Simulation summary

Crystal & Symmetry & Case & Theory & Remark & Result \\
\hline
CN$_8$Si$_5$ & I-4 & neutral $\mathrm{Si_{C}}$ defect, vs. pure elements, 56 atoms/cell & DFT-PBEsol & doubtful & energy of formation -5.24 eV \\
MoSi2C3 & P3m1 & neutral Cu interstitial, 24-atom cell & DFT-PBEsol & - & density of electronic states g(E) within roughly 0.4 eV on either side of the Fermi level 0.312 states/eV per atom \\